Relaxed structures from a DFT study of Pt on Ge's site at the 90° Shockley partial in Ge (Fd-3m)

They can include metastable forms and reference structures, such as a clean host or a free molecule. Learned potentials proposed many of the starting structures, and made any amorphous part.

The defect in the dipole's cell (Ge575Pt, charge -1, net moment 1 μB), relaxed in r2SCAN:
576
Lattice="19.6666 -19.7399 -0.006 21.9507 19.7399 -0.0039 0 0 16.0607" pbc="T T T"
Ge 17.242 -16.06 0.038
Ge 17.159 -13.591 0.015
Ge 24.104 -13.564 0.033
Ge 19.475 -12.761 0.017
Ge 26.37 -12.692 0.033
Ge 12.452 -10.3 0.011
Ge 26.339 -10.259 -0.008
Ge 7.801 -6.949 0.04
Ge 10.133 -6.045 0.036
Ge 39.47 -0.432 0.048
Ge 36.869 2.84 0.011
Ge 32.059 3.485 0.028
Ge 32.057 6.03 0.034
Ge 34.392 6.93 0.011
Ge 27.415 9.451 -0.005
Ge 29.754 10.286 0.02
Ge 15.83 12.698 0.044
Ge 22.712 12.739 0.024
Ge 18.1 13.555 0.029
Ge 25.024 13.562 0.032
Ge 21.935 -16.862 0.072
Ge 10.123 -3.522 0.06
Ge 5.276 -2.873 0.094
Ge 33.145 -2.931 0.136
Ge 9.041 3.028 0.112
Ge 4.537 3.724 0.086
Ge 18.005 16.004 0.069
Ge 24.92 16.023 0.067
Ge 20.264 16.863 0.056
Ge 4.938 -0.413 0.245
Ge 2.582 0.417 0.162
Ge 9.493 0.65 0.536
Ge 32.415 -0.586 0.586
Ge 11.866 0.668 1.492
Ge 30.184 -0.712 1.689
Ge 16.449 -0.417 1.778
Ge 27.536 -3.796 1.935
Ge 20.766 -3.71 1.925
Ge 13.731 -3.633 1.897
Ge 29.828 -3.094 1.937
Ge 16.134 -2.868 1.901
Ge 23.094 -2.869 1.93
Ge 23.34 -0.412 1.896
Ge 18.809 0.408 1.851
Ge 25.669 0.427 1.882
Ge 19.1 2.861 1.908
Ge 26.052 2.872 1.939
Ge 12.308 3.05 1.868
Ge 21.434 3.7 1.924
Ge 28.452 3.651 1.946
Ge 14.621 3.756 1.889
Ge 14.678 6.196 1.934
Ge 10.121 7.1 1.949
Ge 18.45 -16.867 2.05
Ge 13.659 -13.603 2.025
Ge 20.647 -13.581 2.03
Ge 15.984 -12.76 2.02
Ge 22.942 -12.749 2.032
Ge 15.966 -10.285 1.993
Ge 22.904 -10.296 1.997
Ge 29.775 -10.227 1.956
Ge 18.295 -9.465 1.988
Ge 25.193 -9.456 1.995
Ge 11.288 -9.433 2.023
Ge 32.085 -7.096 1.967
Ge 18.33 -6.999 1.955
Ge 25.205 -7.017 1.965
Ge 11.305 -6.92 2.03
Ge 20.658 -6.172 1.956
Ge 27.5 -6.222 1.953
Ge 34.348 -6.233 2.047
Ge 13.663 -6.12 1.951
Ge 35.677 3.659 2.037
Ge 28.534 6.13 1.982
Ge 21.545 6.162 1.956
Ge 30.897 6.919 2.032
Ge 16.98 6.995 1.956
Ge 23.876 6.989 1.965
Ge 16.998 9.441 1.995
Ge 30.916 9.428 2.032
Ge 23.91 9.455 1.996
Ge 12.433 10.232 1.966
Ge 19.292 10.277 1.997
Ge 26.239 10.275 2.006
Ge 19.251 12.731 2.029
Ge 26.216 12.748 2.034
Ge 21.541 13.57 2.031
Ge 20.748 -16.038 2.063
Ge 6.59 -6.149 2.052
Ge 34.274 -3.796 2.105
Ge 6.511 -3.674 2.086
Ge 36.503 -2.892 2.071
Ge 8.83 -2.771 2.105
Ge 1.412 -0.426 2.126
Ge 36.066 -0.447 2.14
Ge 40.64 0.402 2.066
Ge 33.352 2.777 2.086
Ge 5.69 2.893 2.102
Ge 7.911 3.823 2.107
Ge 7.851 6.254 2.051
Ge 21.433 16.03 2.062
Ge 23.725 16.854 2.075
Ge 6.06 0.442 2.268
Ge 33.688 0.336 2.438
Ge 8.437 -0.328 2.47
Ge 12.933 -0.312 3.577
Ge 29.209 0.308 3.718
Ge 26.83 -0.424 3.838
Ge 15.331 0.424 3.762
Ge 30.935 -3.929 3.949
Ge 17.279 -3.704 3.919
Ge 24.205 -3.698 3.944
Ge 19.637 -2.881 3.93
Ge 26.518 -2.876 3.933
Ge 12.562 -2.763 3.895
Ge 19.907 -0.424 3.881
Ge 22.249 0.423 3.907
Ge 29.629 2.764 3.934
Ge 15.669 2.872 3.891
Ge 22.557 2.877 3.937
Ge 17.989 3.692 3.919
Ge 24.915 3.707 3.949
Ge 11.259 3.933 3.901
Ge 11.263 6.335 3.944
Ge 13.579 7.036 3.949
Ge 17.178 -13.568 4.033
Ge 24.102 -13.565 4.046
Ge 19.491 -12.746 4.034
Ge 26.369 -12.695 4.046
Ge 12.453 -10.293 4.029
Ge 19.459 -10.284 4.002
Ge 26.337 -10.262 4.006
Ge 14.792 -9.457 3.998
Ge 21.77 -9.455 4
Ge 28.627 -9.449 3.968
Ge 14.823 -6.972 3.964
Ge 21.8 -6.995 3.97
Ge 28.627 -7.032 3.961
Ge 30.944 -6.328 3.966
Ge 17.176 -6.172 3.958
Ge 24.109 -6.157 3.969
Ge 18.092 6.151 3.959
Ge 25.026 6.172 3.976
Ge 34.403 6.941 4.032
Ge 20.405 6.986 3.967
Ge 27.378 6.978 3.99
Ge 20.437 9.446 3.998
Ge 13.58 9.454 3.974
Ge 27.412 9.459 4.015
Ge 15.868 10.271 4.006
Ge 22.747 10.277 4.005
Ge 29.752 10.292 4.038
Ge 22.713 12.741 4.031
Ge 18.102 13.567 4.038
Ge 25.025 13.564 4.043
Ge 21.929 -16.862 4.076
Ge 17.278 -16.031 4.059
Ge 7.8 -6.945 4.057
Ge 10.134 -6.045 4.05
Ge 10.123 -3.521 4.074
Ge 33.155 -3.008 4.137
Ge 5.279 -2.87 4.101
Ge 39.595 -0.419 4.121
Ge 2.57 0.416 4.134
Ge 37.225 0.409 4.119
Ge 36.918 2.875 4.055
Ge 9.041 3.028 4.127
Ge 32.079 3.519 4.072
Ge 4.534 3.722 4.095
Ge 32.067 6.043 4.05
Ge 15.832 12.707 4.05
Ge 17.999 16.021 4.071
Ge 24.924 16.026 4.074
Ge 20.27 16.862 4.077
Ge 4.931 -0.411 4.233
Ge 32.704 -0.63 4.574
Ge 9.493 0.65 4.551
Ge 11.864 0.668 5.508
Ge 30.349 -0.653 5.612
Ge 16.444 -0.416 5.802
Ge 20.774 -3.704 5.943
Ge 27.591 -3.746 5.942
Ge 13.729 -3.631 5.913
Ge 29.905 -3.038 5.939
Ge 16.132 -2.866 5.919
Ge 23.106 -2.862 5.948
Ge 23.396 -0.409 5.9
Ge 18.803 0.411 5.882
Ge 25.755 0.417 5.872
Ge 19.096 2.863 5.929
Ge 26.075 2.869 5.947
Ge 12.307 3.05 5.885
Ge 21.43 3.701 5.947
Ge 14.619 3.757 5.908
Ge 13.67 -13.588 6.049
Ge 20.667 -13.563 6.046
Ge 15.997 -12.749 6.038
Ge 22.959 -12.733 6.048
Ge 15.972 -10.276 6.011
Ge 22.92 -10.277 6.012
Ge 29.777 -10.224 5.972
Ge 18.301 -9.458 6.005
Ge 11.29 -9.426 6.04
Ge 25.211 -9.435 6.01
Ge 32.089 -7.086 5.982
Ge 18.335 -6.992 5.972
Ge 25.232 -6.99 5.98
Ge 11.305 -6.915 6.047
Ge 20.665 -6.166 5.974
Ge 27.532 -6.185 5.966
Ge 13.663 -6.117 5.967
Ge 28.481 3.638 5.952
Ge 28.544 6.122 5.989
Ge 14.677 6.198 5.954
Ge 21.543 6.163 5.974
Ge 30.905 6.921 6.048
Ge 16.98 6.998 5.97
Ge 23.872 6.993 5.986
Ge 10.121 7.102 5.964
Ge 17.001 9.443 6.007
Ge 30.919 9.431 6.046
Ge 23.908 9.459 6.012
Ge 12.434 10.24 5.982
Ge 19.295 10.278 6.007
Ge 26.236 10.28 6.024
Ge 19.26 12.733 6.034
Ge 26.213 12.753 6.049
Ge 21.553 13.564 6.043
Ge 18.487 -16.848 6.07
Ge 20.776 -16.019 6.079
Ge 34.361 -6.238 6.064
Ge 6.586 -6.141 6.065
Ge 34.298 -3.804 6.126
Ge 6.509 -3.667 6.099
Ge 36.529 -2.889 6.087
Ge 8.828 -2.769 6.118
Ge 1.498 -0.421 6.144
Ge 40.781 0.431 6.089
Ge 33.387 2.773 6.115
Ge 5.686 2.894 6.114
Ge 35.705 3.677 6.064
Ge 7.908 3.824 6.12
Ge 7.85 6.255 6.066
Ge 21.45 16.02 6.07
Ge 23.739 16.853 6.087
Ge 36.171 -0.432 6.188
Ge 6.046 0.441 6.272
Ge 8.428 -0.326 6.478
Ge 33.79 0.333 6.509
Ge 12.924 -0.312 7.594
Ge 29.334 0.324 7.715
Ge 26.922 -0.414 7.842
Ge 15.319 0.424 7.778
Ge 17.284 -3.699 7.934
Ge 19.645 -2.875 7.946
Ge 26.557 -2.857 7.947
Ge 12.558 -2.763 7.911
Ge 19.939 -0.421 7.894
Ge 22.3 0.42 7.919
Ge 15.667 2.87 7.907
Ge 17.985 3.697 7.936
Ge 11.256 3.935 7.918
Ge 17.199 -13.551 8.05
Ge 19.508 -12.732 8.049
Ge 12.459 -10.282 8.046
Ge 19.472 -10.271 8.017
Ge 26.346 -10.25 8.022
Ge 14.798 -9.449 8.015
Ge 21.782 -9.443 8.016
Ge 28.636 -9.435 7.983
Ge 14.827 -6.965 7.98
Ge 21.815 -6.983 7.985
Ge 28.643 -7.015 7.978
Ge 30.957 -6.304 7.982
Ge 17.181 -6.166 7.974
Ge 24.127 -6.143 7.985
Ge 30.968 -3.901 7.97
Ge 24.235 -3.684 7.956
Ge 29.667 2.782 7.95
Ge 22.571 2.876 7.95
Ge 24.932 3.698 7.961
Ge 18.09 6.156 7.975
Ge 25.031 6.166 7.989
Ge 11.262 6.338 7.961
Ge 13.576 7.047 7.968
Ge 20.403 6.987 7.982
Ge 27.384 6.967 8.001
Ge 20.438 9.445 8.009
Ge 13.578 9.469 7.995
Ge 27.414 9.454 8.027
Ge 15.874 10.268 8.021
Ge 22.748 10.278 8.022
Ge 29.749 10.3 8.047
Ge 22.717 12.739 8.049
Ge 18.12 13.556 8.047
Ge 21.942 -16.855 8.097
Ge 17.309 -16.01 8.076
Ge 24.109 -13.557 8.063
Ge 26.375 -12.685 8.063
Ge 7.796 -6.939 8.068
Ge 10.131 -6.041 8.065
Ge 10.119 -3.518 8.09
Ge 5.28 -2.869 8.12
Ge 39.719 -0.414 8.101
Ge 37.409 0.444 8.076
Ge 36.959 2.89 8.07
Ge 9.037 3.031 8.142
Ge 32.113 3.534 8.092
Ge 4.543 3.73 8.113
Ge 32.083 6.056 8.066
Ge 34.417 6.954 8.054
Ge 15.847 12.702 8.066
Ge 25.027 13.564 8.061
Ge 18.029 16.006 8.076
Ge 24.927 16.025 8.092
Ge 20.297 16.857 8.081
Ge 33.2 -3.018 8.17
Ge 2.605 0.424 8.168
Ge 4.952 -0.408 8.261
Ge 32.795 -0.641 8.645
Ge 9.479 0.651 8.566
Ge 11.854 0.666 9.523
Ge 30.44 -0.617 9.663
Ge 16.444 -0.416 9.808
Ge 13.729 -3.63 9.928
Ge 16.131 -2.865 9.932
Ge 23.453 -0.407 9.918
Ge 18.804 0.412 9.882
Ge 25.842 0.409 9.901
Ge 19.099 2.864 9.939
Ge 12.303 3.047 9.9
Ge 14.616 3.755 9.921
Ge 15.982 -10.264 10.026
Ge 22.927 -10.271 10.029
Ge 29.783 -10.21 9.99
Ge 18.31 -9.449 10.02
Ge 25.218 -9.424 10.026
Ge 18.343 -6.985 9.986
Ge 25.246 -6.978 9.997
Ge 32.096 -7.047 10.01
Ge 20.674 -6.159 9.987
Ge 27.548 -6.166 9.983
Ge 13.663 -6.115 9.982
Ge 20.788 -3.697 9.955
Ge 27.62 -3.727 9.963
Ge 29.934 -2.993 9.956
Ge 23.126 -2.856 9.961
Ge 26.096 2.866 9.961
Ge 28.498 3.626 9.975
Ge 21.434 3.704 9.956
Ge 28.551 6.116 10.003
Ge 14.676 6.195 9.966
Ge 21.544 6.166 9.987
Ge 30.9 6.943 10.05
Ge 16.977 6.999 9.988
Ge 23.876 6.991 9.998
Ge 10.123 7.113 9.981
Ge 17 9.445 10.027
Ge 23.909 9.457 10.027
Ge 12.435 10.269 10.004
Ge 19.298 10.268 10.02
Ge 26.239 10.276 10.039
Ge 19.266 12.717 10.046
Ge 18.494 -16.849 10.092
Ge 20.781 -16.017 10.099
Ge 13.694 -13.573 10.065
Ge 20.67 -13.559 10.065
Ge 16.013 -12.734 10.053
Ge 22.962 -12.727 10.065
Ge 11.289 -9.42 10.054
Ge 11.304 -6.911 10.061
Ge 34.384 -6.24 10.081
Ge 6.587 -6.145 10.084
Ge 6.507 -3.67 10.119
Ge 36.568 -2.892 10.075
Ge 8.826 -2.769 10.137
Ge 36.392 -0.414 10.084
Ge 40.798 0.43 10.123
Ge 33.43 2.802 10.128
Ge 5.689 2.898 10.134
Ge 35.738 3.695 10.082
Ge 7.91 3.829 10.139
Ge 7.854 6.262 10.083
Ge 30.916 9.445 10.051
Ge 26.214 12.75 10.066
Ge 21.554 13.562 10.06
Ge 21.453 16.018 10.089
Ge 23.741 16.853 10.106
Ge 34.339 -3.811 10.159
Ge 1.509 -0.419 10.17
Ge 6.047 0.444 10.305
Ge 34.101 0.401 10.389
Ge 8.426 -0.326 10.504
Ge 12.925 -0.312 11.607
Ge 29.488 0.298 11.843
Ge 15.324 0.424 11.789
Ge 17.284 -3.7 11.945
Ge 12.558 -2.763 11.926
Ge 19.929 -0.421 11.892
Ge 27.009 -0.424 11.893
Ge 22.284 0.421 11.904
Ge 15.668 2.87 11.919
Ge 17.987 3.695 11.948
Ge 11.257 3.934 11.932
Ge 19.468 -10.275 12.033
Ge 26.36 -10.232 12.038
Ge 14.798 -9.448 12.029
Ge 21.779 -9.445 12.031
Ge 28.652 -9.4 11.999
Ge 14.828 -6.965 11.994
Ge 21.815 -6.984 11.999
Ge 28.674 -6.967 11.997
Ge 17.18 -6.166 11.987
Ge 30.987 -6.198 12.006
Ge 24.127 -6.143 12
Ge 31.018 -3.754 12.016
Ge 24.242 -3.683 11.971
Ge 19.644 -2.876 11.953
Ge 26.569 -2.858 11.971
Ge 29.694 2.777 11.974
Ge 22.571 2.876 11.958
Ge 24.935 3.697 11.969
Ge 32.077 6.082 12.049
Ge 18.091 6.154 11.989
Ge 25.033 6.165 12.001
Ge 11.262 6.337 11.975
Ge 13.576 7.041 11.978
Ge 20.404 6.989 11.998
Ge 27.388 6.963 12.015
Ge 20.436 9.449 12.031
Ge 27.416 9.45 12.042
Ge 13.58 9.462 12.003
Ge 15.871 10.27 12.043
Ge 22.747 10.277 12.038
Ge 21.939 -16.855 12.119
Ge 17.299 -16.023 12.094
Ge 17.19 -13.562 12.067
Ge 24.113 -13.551 12.08
Ge 19.501 -12.738 12.067
Ge 26.381 -12.672 12.078
Ge 12.46 -10.278 12.058
Ge 7.798 -6.945 12.087
Ge 10.131 -6.043 12.082
Ge 10.119 -3.52 12.107
Ge 5.277 -2.87 12.14
Ge 39.722 -0.425 12.134
Ge 37.412 0.402 12.122
Ge 36.955 2.857 12.095
Ge 32.103 3.579 12.097
Ge 4.543 3.733 12.132
Ge 34.411 6.962 12.057
Ge 29.753 10.291 12.066
Ge 15.839 12.705 12.097
Ge 22.714 12.739 12.068
Ge 18.122 13.535 12.054
Ge 25.025 13.564 12.078
Ge 18.03 15.974 12.076
Ge 24.922 16.026 12.113
Ge 20.291 16.847 12.102
Ge 33.285 -2.884 12.176
Ge 2.583 0.421 12.209
Ge 9.038 3.029 12.158
Ge 4.937 -0.41 12.29
Ge 9.485 0.65 12.584
Ge 33.76 -0.474 12.663
Ge 11.86 0.667 13.539
Ge 16.448 -0.417 13.821
Ge 13.73 -3.631 13.942
Ge 16.133 -2.866 13.945
Ge 36.052 -0.581 13.892
Ge 23.4 -0.412 13.903
Ge 18.808 0.41 13.892
Ge 25.763 0.407 13.869
Ge 12.306 3.048 13.914
Ge 14.619 3.755 13.935
Ge 15.963 -10.291 14.039
Ge 22.92 -10.28 14.043
Ge 29.776 -10.22 14
Ge 18.293 -9.467 14.034
Ge 25.211 -9.432 14.041
Ge 32.082 -7.074 14.006
Ge 18.331 -6.999 13.999
Ge 25.236 -6.988 14.012
Ge 20.661 -6.17 13.999
Ge 27.535 -6.172 14.003
Ge 13.663 -6.117 13.997
Ge 20.774 -3.707 13.965
Ge 27.609 -3.735 13.991
Ge 29.914 -2.987 14.034
Ge 23.107 -2.865 13.967
Ge 30.349 -0.579 13.994
Ge 19.1 2.863 13.952
Ge 26.084 2.859 13.971
Ge 28.491 3.619 13.985
Ge 21.434 3.702 13.967
Ge 28.552 6.109 14.017
Ge 14.678 6.195 13.98
Ge 21.545 6.164 14.001
Ge 16.98 6.996 14.003
Ge 23.876 6.99 14.011
Ge 10.12 7.105 13.993
Ge 17 9.441 14.043
Ge 23.909 9.456 14.042
Ge 12.429 10.249 14.005
Ge 19.293 10.278 14.043
Ge 18.477 -16.86 14.111
Ge 20.767 -16.026 14.118
Ge 13.642 -13.63 14.065
Ge 20.662 -13.569 14.08
Ge 15.971 -12.772 14.064
Ge 22.955 -12.735 14.081
Ge 11.289 -9.427 14.07
Ge 11.305 -6.916 14.076
Ge 34.35 -6.237 14.109
Ge 6.587 -6.147 14.1
Ge 6.508 -3.672 14.136
Ge 36.565 -2.969 14.085
Ge 33.305 2.669 14.085
Ge 35.635 3.616 14.063
Ge 7.85 6.257 14.097
Ge 30.91 6.918 14.071
Ge 30.919 9.427 14.072
Ge 26.239 10.275 14.052
Ge 19.255 12.733 14.075
Ge 26.214 12.749 14.081
Ge 21.548 13.562 14.081
Ge 21.44 16.017 14.113
Ge 23.729 16.851 14.128
Ge 34.298 -3.805 14.183
Ge 8.827 -2.77 14.153
Ge 1.469 -0.425 14.214
Ge 40.734 0.414 14.179
Ge 5.688 2.894 14.15
Ge 7.909 3.825 14.154
Ge 6.048 0.441 14.323
Ge 8.429 -0.327 14.52
Pt 32.493 0.419 14.451
Ge 12.931 -0.313 15.621
Ge 15.329 0.423 15.804
Ge 12.561 -2.764 15.941
Ge 19.926 -0.424 15.908
Ge 26.726 -0.431 15.93
Ge 29.053 0.316 15.869
Ge 22.279 0.419 15.921
Ge 15.67 2.87 15.934
Ge 11.258 3.935 15.947
Ge 19.451 -10.296 16.046
Ge 14.79 -9.46 16.042
Ge 21.763 -9.464 16.044
Ge 28.629 -9.445 16.013
Ge 14.824 -6.973 16.008
Ge 21.794 -7.003 16.013
Ge 28.63 -7.027 16.01
Ge 30.947 -6.325 16.017
Ge 17.177 -6.172 16.001
Ge 24.101 -6.165 16.013
Ge 30.957 -3.926 16.025
Ge 17.282 -3.704 15.96
Ge 24.197 -3.709 15.985
Ge 19.642 -2.88 15.968
Ge 26.504 -2.885 15.984
Ge 37.013 0.353 16.041
Ge 29.603 2.748 16.019
Ge 22.566 2.874 15.973
Ge 17.989 3.693 15.963
Ge 24.926 3.698 15.979
Ge 18.093 6.152 16.005
Ge 25.033 6.165 16.014
Ge 11.262 6.337 15.988
Ge 13.576 7.041 15.991
Ge 20.405 6.987 16.013
Ge 27.387 6.966 16.025
Ge 20.436 9.448 16.046
Ge 13.576 9.461 16.014
Ge 15.867 10.265 16.055
Ge 22.747 10.277 16.054
